Q: What does r2SCAN+rVV10 give for the band of the antisymmetric N-C stretch of CH3 bonded to N (mixed with the rock of CH3 bonded to N; the lower in wavenumber of 2 such; one mode per cell) at the reacting site before the step NMe2* + H* → HNMe2 (earlier: HNMe2 dissociates at a bond to H) on clean Ir(111) surface (simulation cell of 1.0 nm²)?
A: The average length of the stretching bonds is 1.469 angstrom, the Cartesian IFC between the bonded atoms in the bond direction is 17.6 eV/Å² and the band composition (share of the assigned motion) is 45 %.

Task: estimate the r2SCAN+rVV10 result for the band of the symmetric Mo-F stretch of F bonded to three Mo (one mode per cell) at the reacting site before the step F* + BF2* → BF3 (earlier: BF3 dissociates at its bond to F) on bare Mo(110) (1.1 nm² cell).
Answer: average length of the stretching bonds 2.176 angstrom and Cartesian IFC between the bonded atoms in the bond direction 6.0 eV/Å²